Crystal  Symmetry  experimental value  Method  Remark  Calculated bandgap [eV]
MgLiF3  R3c, no. 161  -  HSE06  -  10.0
NaHS  P3112  -  HSE06  -  4.1
Ni15Fe4Nd5B6  P6/mmm, no. 191  -  r2SCAN  4f levels left out  0.0
Li4Mn2P3  C2  -  r2SCAN  -  0.0
magnesium germanium phosphide  I-42d, no. 122  MgGeP2 (sphalerite, F-43m): band gap 2.0 eV  DD-r²SCANH with spin-orbit coupling  -  2.2
HeK4ZnAs2  R-3m, no. 166  -  HSE06  -  1.7
LuBr2F  P63/mmc  -  r²SCAN+rVV10  -  4.5
MgLa2O2Se2  P42/nmc, no. 137  -  PBE  -  2.6
lithium aluminum telluride  P3m1, no. 156  -  HSE06  -  1.0
sodium fluoride  Pm-3m, no. 221  NaF (Fm-3m): band gap 11.5 eV (approximate value)  HSE06  -  8.1
Pd3BrCl5  P1, no. 1  -  HSE06  -  2.0
CdNa2GeO4  Pc, no. 7  -  HSE06  -  3.9
phosphorus triiodide  P213, no. 198  -  HSE06+D3  -  2.8
ScLaN2  P4/nmm, no. 129  -  HSE06  -  0.7
SnIn2ZnN4  I-42m, no. 121  -  HSE06  -  0.8
vacancy-ordered double perovskite Rb2PdBr6  Fm-3m  -  DD-r²SCANH with spin-orbit coupling  -  1.7
BeWB4  P6/mmm, no. 191  -  r2SCAN  -  0.0
CuSbCl6  R3, no. 146  -  HSE06  -  1.6
AuHgSF  C2/c, no. 15  -  HSE06  -  1.7
NiAsSe  P213, no. 198  -  r2SCAN  -  0.0
MgS  P63/mmc  -  GW (G₀W₀@r²SCAN)  -  4.9
enargite-type copper thiophosphate  -  -  DD-r²SCANH with spin-orbit coupling  -  2.2
Nb7B2C6  P-3m1  -  r2SCAN  -  0.0
ferrous orthophosphate  Pbca, no. 61  -  r²SCAN+U  -  2.9
tungsten nitride trichloride  P42nm, no. 102  -  HSE06  -  2.8
Mn2CuNaF8  P-1, no. 2  -  r²SCAN+U  -  0.8
Na2Li2Si3O8  I-4  -  DD-r²SCANH  -  8.8
S2O3F4  P1, no. 1  -  r²SCAN+D3  -  4.2
AgK4I3  Pm-3m, no. 221  -  HSE06  -  2.9
MoCs2O2S2  C2/c, no. 15  -  r²SCAN+rVV10  -  2.5
Rb7Au5O2  Immm  -  PBE  -  0.6
O3-NaCoO2  R-3m  -  HSE06  -  4.1